WZn3N4 (#215) / r2SCAN meta-GGA / effective hole mass mh* along the direction of largest mass: 1.13 mₑ / splitting between the top two valence bands at the VBM: 1.53 eV / closest approach in energy of the next band to the lowest conduction band in the vicinity of the CBM: 0.00 eV / minimum splitting between the top two valence bands near the VBM: 0.97 eV / larger of the average electron and hole effective masses: 1.13 mₑ / heavier-to-lighter carrier mean effective mass ratio: 1.03
Tl3(SeO3)F (R3m) / r²SCAN+rVV10 / effective hole mass mh* along the direction of largest mass: 1.56 mₑ / splitting between the top two valence bands at the VBM: 0.49 eV / closest approach in energy of the next band to the lowest conduction band in the vicinity of the CBM: 0.86 eV / minimum splitting between the top two valence bands near the VBM: 0.13 eV / larger of the average electron and hole effective masses: 1.02 mₑ / heavier-to-lighter carrier mean effective mass ratio: 2.91
yellow TlI / r²SCAN+rVV10 / effective hole mass mh* along the direction of largest mass: 1.98 mₑ / splitting between the top two valence bands at the VBM: 0.31 eV / closest approach in energy of the next band to the lowest conduction band in the vicinity of the CBM: 0.31 eV / minimum splitting between the top two valence bands near the VBM: 0.00 eV
Ge3As2Te6 (#166) / r²SCAN+rVV10 / effective hole mass mh* along the direction of largest mass: 0.88 mₑ / splitting between the top two valence bands at the VBM: 0.52 eV / closest approach in energy of the next band to the lowest conduction band in the vicinity of the CBM: 0.00 eV / minimum splitting between the top two valence bands near the VBM: 0.28 eV / heaviest directional mass among electrons and holes: 0.88 mₑ
Cr2SeS2 (#2) / r2SCAN meta-GGA / effective hole mass mh* along the direction of largest mass: 3.21 mₑ / splitting between the top two valence bands at the VBM: 0.32 eV / closest approach in energy of the next band to the lowest conduction band in the vicinity of the CBM: 0.02 eV / minimum splitting between the top two valence bands near the VBM: 0.23 eV
Cr2CaSe4 (#10) / r2SCAN meta-GGA / effective hole mass mh* along the direction of largest mass: 2.28 mₑ / splitting between the top two valence bands at the VBM: 0.15 eV / closest approach in energy of the next band to the lowest conduction band in the vicinity of the CBM: 0.58 eV / minimum splitting between the top two valence bands near the VBM: 0.08 eV
AuCs (#225) / r2SCAN meta-GGA / effective hole mass mh* along the direction of largest mass: 0.846 mₑ / splitting between the top two valence bands at the VBM: 1.10 eV
InBr (#129) / r2SCAN meta-GGA / effective hole mass mh* along the direction of largest mass: 0.39 mₑ / splitting between the top two valence bands at the VBM: 0.00 eV / closest approach in energy of the next band to the lowest conduction band in the vicinity of the CBM: 0.00 eV / minimum splitting between the top two valence bands near the VBM: 0.00 eV